Calculated properties

| Compound | System | Method | Remark | Harmonic wavenumber [cm-1] |
|---|---|---|---|---|
| Q³ α-cristobalite SiO2(101) surface (4.9 SiOH nm⁻²) | band of the wag of CH2 bonded to C and Zn (mixed with the rock of CH3 bonded to C; one mode per cell) at the reacting site after the step O-SiMe3* + ZnEt2 → O-ZnEt* + SiMe3Et (earlier: SiMe3(NMe2) binds at O-H and loses NMe2 as HNMe2), 1.6 nm² cell | rev-vdW-DF2 | such values missed their lab check in r2SCAN+rVV10; the product may have lower forms | 1178 |